Computed values

Compound & Symmetry & Functional & Result \\
\hline
orthorhombic Ba2Au3Ga5 & Ibam, #72 & DFT (r2SCAN) & resistivity times mean free path along worst axis 29.2 ×10⁻¹⁶ Ω m² \\
hexagonal ZrBe5 & P6/mmm, #191 & DFT (r2SCAN) & resistivity times mean free path along worst axis 20.7 ×10⁻¹⁶ Ω m² \\
orthorhombic Ba2PdCuAl4 & Amm2, #38 & DFT (r2SCAN) & resistivity times mean free path along worst axis 27.4 ×10⁻¹⁶ Ω m² \\
Sc3Pd2Zn7 & R-3m & DFT (r2SCAN) & resistivity times mean free path along worst axis 12.9 ×10⁻¹⁶ Ω m² \\
Ca3P & Pnma & r2SCAN+rVV10 & resistivity times mean free path along worst axis 217 ×10⁻¹⁶ Ω m²; spin polarisation of current 90 % \\
orthorhombic Sr2RhIr & Amm2, #38 & DFT (r2SCAN) & resistivity times mean free path along worst axis 37.7 ×10⁻¹⁶ Ω m² \\
monoclinic Bi5Cu4S10 & C2/m, #12 & DFT (r2SCAN) & resistivity times mean free path along worst axis 293 ×10⁻¹⁶ Ω m² \\
orthorhombic La2Mg4RuPd & Amm2, #38 & DFT (r2SCAN) & resistivity times mean free path along worst axis 47.7 ×10⁻¹⁶ Ω m² \\
La6Rh3Pt & P21/m & DFT (r2SCAN) & resistivity times mean free path along worst axis 37.7 ×10⁻¹⁶ Ω m² \\
hexagonal TmZnGa & P6_3/mmc, #194 & DFT (r2SCAN) & resistivity times mean free path along worst axis 33.2 ×10⁻¹⁶ Ω m² \\
rhombohedral Nb3V3Sb2 & R32, #155 & DFT (r2SCAN) & resistivity times mean free path along worst axis 39.9 ×10⁻¹⁶ Ω m² \\
monoclinic Sr4GaSn & C2/c, #15 & DFT (r2SCAN) & resistivity times mean free path along worst axis 239 ×10⁻¹⁶ Ω m² \\